When a (100)-oriented slab of Fe$_2$Co$_5$ (roughly 8 Å in thickness, a {310} face of the cubic parent, outermost iron substituted with titanium) is calculated with r2SCAN (remark: doubtful), the work function Φ is 3.99 eV. We ran r2SCAN on a (100)-oriented Cs$_2$NF surface [Imm2, no. 44] (t$_{film}$ = 3.7 Å) and found that its work function Φ is 4.08 eV. When a (111) film of Mo (about 13 Å thick, with Au for the outermost Mo) is calculated with PBE, the work function Φ is 4.71 eV. We ran PBEsol on a (001)-oriented Y$_2$Al$_3$As$_2$ surface [C2/m, no. 12] (t$_{film}$ = 14.0 Å) and found that its work function Φ is 3.68 eV. We ran LDA on a sheet of TiSnSe4 [P2/m] (2 layers) and found that its work function Φ is 5.98 eV. We ran PBEsol on a (11$\bar{2}$0)-oriented CoNiSi$_4$ surface [R$\bar{3}$m, no. 166] (t$_{film}$ = 5.7 Å) and found that its work function Φ is 4.93 eV. When the (001) surface of FeRu [Fd-3m] (5.5 Å film) is calculated with r2SCAN+rVV10 (remark: not the ground state; doubtful), the work function Φ is 4.70 eV. We ran PBEsol on a (010)-oriented HfZrNbN$_3$ surface [Imm2, no. 44] (t$_{film}$ = 4.5 Å) and found that its work function Φ is 2.41 eV. We ran PBEsol on a (010)-oriented Ag$_2$CuSn surface [P2$_1$/m, no. 11] (t$_{film}$ = 9.1 Å) and found that its work function Φ is 4.54 eV. When the (100) surface of GaSb [I-4m2] (5.4 Å film) is calculated with LDA, the work function Φ is 4.51 eV. Measurements on GaSb (F-43m) find a work function of 4 eV (single crystal, (100) face, p-type). When the (110) surface of MnCoNi2B2 [Fmm2] (5.4 Å film) is calculated with PBEsol, the work function Φ is 4.58 eV. When a (100)-oriented Ta$_2$WMo$_2$ surface [C2/m, no. 12] (t$_{film}$ = 19.6 Å) is calculated with PBE, the work function Φ is 3.98 eV. We ran PBEsol on a (100)-oriented slab of Nb$_2$C (thickness ≈ 11 Å, Zr substituted for the outermost Nb) and found that its work function Φ is 3.30 eV. We ran r2SCAN+rVV10 on the (110) surface of Hf2Ta3C5 [I4/mmm] (9.1 Å film) and found that its work function Φ is 3.57 eV. When the (11-20) surface of Ti4CN3 [R-3m] (7.5 Å film) is calculated with r2SCAN, the work function Φ is 3.23 eV. We ran PBEsol on a (010)-oriented slab of RhSi (thickness ≈ 9 Å, Ir substituted for the outermost Rh) and found that its work function Φ is 4.80 eV.